r²SCAN predicts that the (001) surface of NaCaPr6Ni16In16 (C2/m) (remark: on the NaCa side of (001), C next to In, Ni and Pr, O to Ca, In and Na) has an energy of CO's fragments side by side in r2SCAN of -1.46 eV.